With PBEsol, we obtain for a neutral Ti vacancy (site 3 of 3) in HfTi₆SiC₄ (P6̄m2, hexagonal) (48-atom supercell, referenced to the pure elements) a defect formation energy of 7.8 eV. Calculations on a neutral Ga antisite on the As site (site 3 of 3) in Ga₆AlAs₇ (R3, rhombohedral) (42-atom supercell, referenced to the pure elements) with LDA (remark: doubtful: it includes the strain energy of another functional's geometry) yield a defect formation energy of 2.1 eV. Calculations on a neutral H interstitial in Y2LuAlO6 (R-3) (30-atom cell, from the pure elements) with LDA (remark: doubtful: it includes the strain energy of another functional's geometry) yield a defect formation energy of 2.6 eV. Calculations on a neutral Cd vacancy (site 3 of 3) in Cd₃HgZnS₅ (P1, triclinic) (30-atom supercell, referenced to the pure elements) with optB88-vdW (remark: doubtful: it includes the strain energy of another functional's geometry) yield a defect formation energy of 3.6 eV. With r2SCAN, we obtain for the neutral H interstitial in Cs₂ZnF₅ (P4/mmm, tetragonal) (32-atom supercell, referenced to the pure elements) a defect formation energy of -3.1 eV. With r2SCAN, we obtain for a neutral Hf vacancy (next to 6 S) in Hf₂Sn₃S₄Se₆ (P3m1, trigonal) (45-atom supercell, referenced to the pure elements) (remark: doubtful: it includes the strain energy of another functional's geometry) a defect formation energy of 9.5 eV. With SevenNet-0 (machine-learned potential), we obtain for a neutral Al vacancy in NaAlP₂S₆ (Fdd2, orthorhombic) (40-atom supercell, referenced to the pure elements) a defect formation energy of 4.3 eV. With BEEF-vdW, we obtain for neutral interstitial Li in LiAcSbH (P3m1, trigonal) (32-atom supercell, referenced to the pure elements) (remark: doubtful) a defect formation energy of 1.5 eV. With PBEsol, we obtain for a neutral Ca antisite on the Ga site (4-fold site) in Ca₂Ir₄Ga₃Sn (P4̄m2, tetragonal) (30-atom supercell, referenced to the pure elements) a defect formation energy of 0.6 eV. With PBEsol, we obtain for a neutral Si vacancy (site 4 of 4) in SnSi₇Ge₈ (P4̄2m, tetragonal) (32-atom supercell, referenced to the pure elements) a defect formation energy of 2.4 eV. Calculations on a neutral As-on-Ga antisite (site 1 of 2) in In2Ga2N3As (Cm) (32-atom cell, from the pure elements) with r²SCAN+SOC (remark: doubtful: it includes the strain energy of another functional's geometry) yield a defect formation energy of 3.1 eV. With MACE-MPA-0 (machine-learned potential), we obtain for a neutral In vacancy (site 3 of 5) in In₅Ga₂P₃As₄ (Cm, monoclinic) (42-atom supercell, referenced to the pure elements) a defect formation energy of 2.9 eV.